Simulation summary

r2SCAN+rVV10 predicts that Ca₂LaInTe₄ (calcium lanthanum indium telluride) [P2/m] (absolute temperature 300 K) has a cubic forces at classical thermal displacements percent of harmonic of 22, a four phonon percent of heat carrying phonons scattering of 13 and a tunnelling percent of conductivity of 4.
r²SCAN gives La₂AgS₄ (lanthanum silver sulfide) [P2₁/c] (absolute temperature 300 K) a cubic forces at classical thermal displacements percent of harmonic of 20, a four phonon percent of heat carrying phonons scattering of 21 and a tunnelling percent of conductivity of 41.
r2SCAN+rVV10 predicts that CdZnTe2 [I-42d] (at 300 K) has a cubic forces at classical thermal displacements percent of harmonic of 23, a four phonon percent of heat carrying phonons scattering of 22 and a tunnelling percent of conductivity of 2.
r2SCAN+rVV10 gives CaYAgSe₃ (calcium yttrium silver selenide) [P2₁/m] (absolute temperature 300 K) a cubic forces at classical thermal displacements percent of harmonic of 21, a four phonon percent of heat carrying phonons scattering of 12 and a tunnelling percent of conductivity of 16.
r²SCAN gives yttrium oxide [R3̄c] (absolute temperature 300 K) a cubic forces at classical thermal displacements percent of harmonic of 15, a four phonon percent of heat carrying phonons scattering of 3 and a tunnelling percent of conductivity of 2.
r²SCAN gives Gd₃BiO₃ (gadolinium bismuth oxide) [C2/m] (absolute temperature 600 K) a cubic forces at classical thermal displacements percent of harmonic of 25, a four phonon percent of heat carrying phonons scattering of 14 and a tunnelling percent of conductivity of 21.
r²SCAN predicts that Ba₂AlH₇ (barium aluminum hydride) [C2/c] (absolute temperature 600 K) has a cubic forces at classical thermal displacements percent of harmonic of 30, a four phonon percent of heat carrying phonons scattering of 13 and a tunnelling percent of conductivity of 23.
r²SCAN gives PrY₃S₆ (praseodymium yttrium sulfide) [P2₁/m] (absolute temperature 300 K) a cubic forces at classical thermal displacements percent of harmonic of 17, a four phonon percent of heat carrying phonons scattering of 4 and a tunnelling percent of conductivity of 7.
r²SCAN gives La₃YSc₄O₁₂ (lanthanum yttrium scandium oxide) [Pm] (absolute temperature 300 K) a cubic forces at classical thermal displacements percent of harmonic of 13, a four phonon percent of heat carrying phonons scattering of 8 and a tunnelling percent of conductivity of 13.
r²SCAN gives FGaO [P4₁2₁2] (absolute temperature 600 K) a cubic forces at classical thermal displacements percent of harmonic of 22, a four phonon percent of heat carrying phonons scattering of 14 and a tunnelling percent of conductivity of 12.
r2SCAN+rVV10 gives VMo3Se8 [P-6m2] (at 600 K) a cubic forces at classical thermal displacements percent of harmonic of 18, a four phonon percent of heat carrying phonons scattering of 4 and a tunnelling percent of conductivity of 0.00.
r2SCAN+rVV10 predicts that monoclinic gallium telluride (absolute temperature 600 K) has a cubic forces at classical thermal displacements percent of harmonic of 26, a four phonon percent of heat carrying phonons scattering of 15 and a tunnelling percent of conductivity of 3.